Formula, Symmetry, Case, Functional, Remark, Result
trigonal Sb₂Zn, P3̄m1, with the lattice vectors of CdSb₂, r2SCAN meta-GGA, -, mean density of states in a window of roughly ±0.2 eV centred on E_F 0.385 states/eV per atom; Fermi velocity averaged over the Fermi surface 8.863 10⁵ m/s
triclinic As₂Fe₃O₈, P1̄, -2% equibiaxial strain in (001), DFT (PBEsol), -, mean density of states in a window of roughly ±0.4 eV centred on E_F 0.522 states/eV per atom; degree of spin polarisation around E_F -97.61 %; maximum site-projected spin moment 3.413 μ_B; E_strain 5.154 meV per atom; ⟨σ_∥⟩ (tension positive) -3.273 GPa
monoclinic Se₃TeTiV, Cm, -, rev-vdW-DF2, -, volume 22.1 Å^3/atom
cubic CoGeIrSc, F4̄3m, -, r2SCAN meta-GGA, -, c12 142.7 GPa; c44 78.04 GPa; maximum site-projected spin moment 1.310 μ_B; ν_VRH 0.337; longitudinal sound speed in the polycrystalline material 4.945 km/s; polycrystalline shear wave velocity 2.454 km/s
Pt5Mn, P4/mmm, -, HSE06 hybrid DFT, not the ground state, polycrystalline shear wave velocity 1.878 km/s; elastic Debye temperature θ_D 254.5 K
tetragonal CuPPt₅, P4/mmm, -, DFT-LDA, -, formation energy per atom -0.23 eV per atom
trigonal ordered WReS₂.₅Te₁.₅, P3m1, +1% equibiaxial strain in (0001), rev-vdW-DF2, -, calculated VBM–CBM gap 0.00 eV
trigonal Cu₇Si₂, P3̄m1, under 3 GPa, DFT (PBEsol), -, volume 11.5 Å^3/atom
HfTi3S8, C2/m, -, MACE-MPA-0 (machine-learned potential), doubtful: it relaxed to a cell whose proportions differ from the given one's by over 8%, lowest zone-centre optic mode frequency (negative when imaginary) -55.04 cm-1
tetragonal ordered PbZnSe₀.₅Te₁.₅, P4̄m2, under 3 GPa, r2SCANh, "doubtful: the step to a band edge, which was taken from another method's bands, may not hold here", calculated VBM–CBM gap 0.26 eV
rhombohedral ordered Hf₀.₇₅Ti₀.₂₅O₂, R3̄m, -, r2SCAN meta-GGA, -, average electron effective mass 2.79 m0
tetragonal CoNi₄Ru₃, P4/mmm, -, SCAN, -, magnetization M 0.48 μB/atom